Calculations on MnTiGeO₅ (Pnma) with HSE06, on the structure from r2SCAN+U, of the electrons alone, at long wavelengths yield a n of 1.958 and a double refraction of 0.099.
With r2SCAN+U, we obtain for BaCr₂VO₆ (C2/m) a bulk modulus K of 118 GPa.
Calculations on SrZnOSe (R3m) with r2SCAN with the gap of HSE06, with independent particles yield a film k at 193 nm of 1.31 and a film refractive index at 193 nm of 2.26.
Calculations on BiAsTe₂S (R3m) with HSE06 with spin-orbit coupling yield a Rashba contribution to the spin texture at the valence band edge (HSE06) of 100 %.
With r²SCAN, we obtain for CuSc₂AsS₂ (R3m) an E_f of -1.51 eV per atom.
With r²SCAN, we obtain for the (211) face of Hf₂ReB₂ (P4/mbm) a vacuum work function of 4.06 eV.
With HSE06, we obtain for Tl4CdNb2O8 (C2/m) a calculated band gap Eg of 3.19 eV.
With r²SCAN, we obtain for Li₂Lu₂Y₄N₇ (I4/mmm) an E_f of -1.54 eV per atom.
Calculations on lithium strontium phosphate (P31c) with r²SCAN yield a minimum principal converse piezoelectric coefficient d with the field along the polar axis of 0.0 pC/N, a largest squared coupling factor of the thickness-shear mode of 2.0 %, a largest transverse piezoelectric stress coefficient e31,f of a film clamped in plane of 0.29 C/m2 and a max. harvester FoM e31,f²/ε of 1.3 GPa.
Calculations on CuPd₄O₅ (Ama2) (temperature: 300) with Boltzmann equation in PET-MAD, on a structure that the potential relaxed and DFT didn't yield a Tr(κL)/3 at 300 K (BTE, ML interatomic potential) of 33.24 W/(m·K), a BTE-calculated κ_latt in the direction of easiest heat flow at 300 K (ML interatomic potential) of 35.78 W/(m·K), a lowest directional lattice thermal conductivity at 300 K from the Boltzmann transport equation with a machine-learning interatomic potential of 29.00 W/(m·K), a MLIP-based Boltzmann-transport lattice thermal conductivity anisotropy (highest/lowest direction) at 300 K of 1.23, a κL,avg (300 K, isotopically pure, BTE, MLIP) of 35.43 W/(m·K) and a mean relative phonon linewidth at 300 K (BTE, machine-learning potential) of 0.60 %.
Calculations on TaNbC₂ (R3̄m) with G0W0@r2SCAN yield a G0W0 electron lifetime at 2 eV of 8.5 fs, an electron λ_inel (2 eV, G₀W₀) of 5.6 nm, an electron λ_inel (5 eV, G₀W₀) of 1.7 nm, a G0W0 quasiparticle lifetime of holes 2 eV below the Fermi level of 12.9 fs and an inelastic mean free path (IMFP) of 2 eV holes from G₀W₀ of 8.4 nm.
Calculations on sodium borohydride (P4₂/nmc) with r2SCAN+rVV10 yield an atomic volume of 8.7 Å³ per atom.
With HSEsol, we obtain for Be₆Al₄Si₈C₁₁N₄ (P3m1) an E_f of -0.59 eV per atom.
Calculations on the (100) face of SnGe₄Se₅ (Pnma) with r2SCAN+rVV10 yield a γ_surf of 0.26 J/m^2.
With r2SCAN+U, we obtain for NiScO₃ (R3) a calculated density of 4.92 g/cm3.
Calculations on GaNbO4 (I41md) with GGA-PBEsol yield a magnetization M of 0.00 μB per atom.
With r²SCAN, we obtain for BaIn₂O₃ (P6₃22) a mean screening shift of the O 1s core level of 1.00 eV.
Calculations on the (103) surface of La2Rh3PdGe4 (P-4m2) with r²SCAN yield a γ_surf of 1.07 J/m^2.
Calculations on Li₃Ti₄O₈ (P4̄m2) with GGA-PBEsol yield an E_f of -2.81 eV per atom.
With HSE06, we obtain for PbNb2O6 (Pbcn) a calculated band gap Eg of 4.00 eV.
Calculations on MnSnGeO6 (P312) (temperature: 300) with HSE06 yield a τ_4ph⁻¹/τ_tot⁻¹ for heat-carrying phonons at T = 300 K (HSE06, Boltzmann equation) of 2.1 % and a phonon mean free path at which the normalized cumulative κL reaches 0.5 (BTE with HSE06, T = 300 K) of 126.1 nm.
Calculations on CsSrAsSe₄ (P2₁2₁2₁) with r2SCAN+rVV10 yield an atomic volume of 32.8 Å³ per atom.
With r²SCAN, we obtain for the (150) face of tantalum monoboride (Cmcm) a vacuum work function of 4.62 eV. Measurements on TaB (Cmcm) find a work function of 2.9 eV.
With r²SCAN, we obtain for the (011̄5) face of Li₂InAl (R3̄m) a γ_surf of 0.65 J/m^2.
With GGA-PBEsol, we obtain for MgZn₃ (Pm3̄m) an E_f of -0.03 eV per atom.
With Boltzmann equation in r2SCAN+rVV10, we obtain for InAlSb₂ (I4̄2d) (temperature: 300) a r2SCAN BTE lattice thermal conductivity at 300 K, averaged over x, y and z of 14.58 W/(m·K), a minimum principal component of κph(300 K) from the BTE at the r²SCAN level of 13.61 W/(m·K), an anisotropy factor κ_lat(max)/κ_lat(min) at T = 300 K from the BTE with the r2SCAN meta-GGA of 1.11, a mean ratio of phonon line width to phonon frequency at 300 K (DFT-BTE, r2SCAN) of 0.59 % and a r2SCAN BTE coherent share of κ_lat at 300 K of 0.70 %.
Calculations on NbNi₂Zn (P6₃/mmc) with Meep, on r2SCAN yield a wire-grid polarizer extinction ratio at 365 nm of 35.4 dB and a TM transmittance of the wire-grid polarizer at 365 nm of 67 %.
Calculations on Er5Si3 (P63/mcm) with r2SCAN+rVV10, from the Fermi surface yield an average plasma frequency ωp of 1.89 eV.
With r²SCAN, we obtain for BeB₂O₄ (R3̄) a calculated density of 3.16 g/cm3, an energy relative to competing phases of -25 meV/atom and a cohesive energy per atom of 6.64 eV per atom.
With HSE06, we obtain for ZnBeSe₂ (P4̄m2) (temperature: 300) a highest principal lattice thermal conductivity at 300 K from the Peierls–Boltzmann equation with the HSE06 hybrid functional of 24.98 W/(m·K), an average isotopically pure lattice thermal conductivity at 300 K (BTE, HSE06) of 25.31 W/(m·K), a τ_4ph⁻¹/τ_tot⁻¹ for heat-carrying phonons at T = 300 K (HSE06, Boltzmann equation) of 8.4 %, a phonon mean free path at which the normalized cumulative κL reaches 0.5 (BTE with HSE06, T = 300 K) of 116.2 nm, an a-axis lattice thermal conductivity at 300 K (BTE, HSE06) of 24.98 W/(m·K) and a lattice contribution to the thermal conductivity along b at 300 K (Boltzmann transport, HSE06 hybrid functional) of 24.98 W/(m·K).
With r2SCAN, quasi-harmonic to first order, we obtain for LiTb4Ga6Al6 (Im-3m) a r²SCAN orientation-averaged coefficient of linear thermal expansion at 300 K of 15.2 10⁻⁶/K, a r2SCAN average linear TEC in the range 300–1000 K of 16.2 10⁻⁶/K, a mode-averaged Grüneisen parameter at 300 K calculated with the r²SCAN functional of 1.59 and a r2SCAN thermal pressure coefficient at 300 K of 3.27 MPa/K.
Calculations on NaLa2AuO6 (P21/c) with r²SCAN yield a calculated density of 7.26 g/cm3, an energy relative to competing phases of 16 meV/atom and a cohesive energy per atom of 5.17 eV per atom.